First-principles data

rubidium tetrafluoroaurate (Immm); DFT (r2SCAN); highest zone-center phonon frequency of the computed cell 589.0 cm^-1
AgZnVO4 (I-4), +0.8% biaxial strain in the (100) plane; r2SCAN+rVV10; mean atomic volume 15.0 Å3/atom